Calculated properties

Cd-Mo-Ir compound CdMo<sub>11</sub>Ir<sub>4</sub> (space group I4<sub>1</sub>/amd, no. 141), distant pair by HSEsol => average DOS within approximately ±0.4 eV of the Fermi level 0.822 states/eV per atom